Calculated properties

At the vdW-DF-cx level, Ti2RuSi2 (space group P4/mbm) shows an electronic density of states near the Fermi level (within about 0.4 eV) of 0.675 states/eV per atom. According to r2SCAN, MnNiSn(110) surface (space group F$\bar{4}$3m) (4.1 Å film) has a vacuum work function of 4.25 eV. At the PBEsol level, Zr$_{2}$NiZn$_{3}$ (space group P6$_{3}$/mmc) shows an elastic tensor component C$_{33}$ of 257.2 GPa, an elastic tensor component C$_{44}$ of 83.86 GPa, a Hill-averaged Poisson ratio of 0.260, a polycrystalline longitudinal sound velocity of 5.454 km/s, a speed of sound (shear waves, polycrystal) of 3.107 km/s and a Debye temperature from elastic constants of 414.1 K. At the r2SCAN level, Cd$_{4}$S$_{3}$Te(11$\bar{2}$0) surface (space group R3m) (8.5 Å film) shows a conduction band minimum below the vacuum level of 4.07 eV. At the r2SCAN level, Cu$_{8}$In$_{6}$Sn$_{6}$BiSb$_{3}$ (space group Pm) shows a V/N of 22.1 A^3/atom. At the r2SCAN level, Ta3MoN4 (space group P2/m) shows a heat of formation of -0.93 eV per atom. According to PBEsol, a neutral Pd vacancy in Sc3RhPd2Ga3 (space group P-62m) (27-atom cell) has an electronic density of states near the Fermi level (within about 0.4 eV) of 0.637 states/eV per atom. According to PBEsol, a substitutional chlorine impurity at the oxygen site in CuAl$_{2}$O$_{4}$ (space group Fd$\bar{3}$m) (12.5% Cl) has an electronic density of states near the Fermi level (within about 0.4 eV) of 0.391 states/eV per atom, a degree of spin polarisation around E$_{F}$ of -44.32 %, a total spin moment m$_{s}$ of the cell of 1 μB and a maximum spin magnetic moment on a single atom of 0.408 μB. At the HSE06 level, a substitutional phosphorus impurity at the selenium site (site 1 of 6) in Cd$_{4}$Se$_{3}$Te (space group P3m1) (1 in 18) shows a calculated energy gap between occupied and unoccupied states of 0.000 eV. At the HSE06 level, a neutral Ni-on-Hf antisite (14-fold site) in Hf6NiTe2 (space group P31m) (27-atom cell) shows an electronic density of states near the Fermi level (within about 0.4 eV) of 0.447 states/eV per atom. According to r2SCAN, Nb$_{7}$AlB$_{6}$ (space group C2) (middle pair) has an electronic density of states near the Fermi level (within about 0.4 eV) of 0.247 states/eV per atom and a pair interaction energy (negative = attractive) of -0.618 eV. At the PET-OMat-S (machine-learned potential) level, a neutral Ti vacancy (15-fold site) in Ti3Fe (space group Cmcm) (24-atom cell, Fe-rich) shows a defect formation energy of 2.16 eV.